Task: estimate the r²SCAN+SOC result for a (101)-oriented surface of La2Sb (space group P4/nmm, No. 129) (film 16.4 angstroms in thickness).
Answer: density of states N(E) averaged over approximately EF ± 0.2 eV 1.185 states/eV per atom

Task: estimate the DFT (r2SCAN) result for CrMnRh6 (space group P-6m2, No. 187).
Answer: a-axis lattice constant 5.416 Å and c-axis lattice parameter 4.302 Å

Q: What does N12 give for the (110) surface of InGaNAs (space group Pmc21) (6.6 Å film)?
A: The calculated bandgap energy is 0.97 eV.

Task: estimate the DFT (r2SCAN) result for Ag3FSSe2Te (space group Cm, No. 8).
Answer: volume 25.5 Å3/atom